| formula | symmetry | system | theory | remark | result |
|---|---|---|---|---|---|
| ordered Mg0.75Zn0.25O | P4/mmm, no. 123 | neutral O vacancy (V_O) (site 3 of 3), in-plane strain: +1.6% biaxial, plane: (001), cell size: 32 atoms, μi = μi(pure element) | LAK | doubtful: it includes the strain energy of another functional's geometry | energy of formation 6.11 eV |
| Ti2CTe2 | I4/mmm, no. 139 | - | LDA | - | mean density of states in a window of roughly ±0.4 eV centred on EF 0.780 states/eV per atom |